Calculated properties

At the DFT-PBEsol level, Cu₃AgO₂ (space group No. 166) (remark: doubtful: the cell and its end members may not have kept one structure) shows an energy of mixing from Cu2O and Ag2O in the Pn-3m structure of -27.30 meV/atom.